r2SCAN with HSE06 band edges predicts that the lithium interstitial (Liᵢ) in Cs₃ZnH₅ (I4/mcm) (remark: further charges may be stable) has a zero phonon line (hole capture at charge 0) of 3.32 eV, a relaxation energy (hole capture at charge 0) of 1.88 eV, an emission peak if radiative (hole capture at charge 0) of 1.44 eV and an emission width at 300 K (hole capture at charge 0) of 0.78 eV.